Simulation summary

HSE06 gives BeCdHgTe3 [Cm, No. 8] a calculated smallest direct gap of 1.488 eV and a harmonic average of the effective mass of holes over crystal directions of 0.231 m_e.
PBEsol gives a sheet of LaAt3 an ionization energy of 5.38 eV.